Computed values

Compound  System  Theory  Remark  Infrared intensity (per cell, field normal to the surface) [km/mol]
Q³ α-cristobalite SiO<sub>2</sub>(101) surface (4.9 SiOH nm⁻²)  band of the bend of OH bonded to Si (mixed with the Si-O stretch of OH bonded to Si; the higher in wavenumber of 2 such; 2 modes per cell) at the reacting site after the step Zn-O-H* + HfCl4 → Zn-O-HfCl3* + HCl (earlier: ZnMe2 binds at O-H and loses Me as CH4, then H2O replaces the grafted group's Me with OH, releasing CH4), 1.6 nm² surface cell  DFT-PBEsol  not checked against measurements; the product may have lower forms  58